tetragonal Ti₂Pt₂GaSb in I4̄2d, no. 122, (101) facet, outermost layer a half layer of Pt, subsurface TiSb, Pt and TiGa, from the bulk band edges; r²SCAN; electron affinity (EA): 3.66 eV
orthorhombic Co₂(TeO₃)F₂ in Pnma, no. 62, (001) facet, outermost layer Te, subsurface 2 O (out of O₂F₂), 2 F (out of O₂F₂), O and 2 Co, from the bulk band edges; r2SCAN+U; electron affinity (EA): 2.61 eV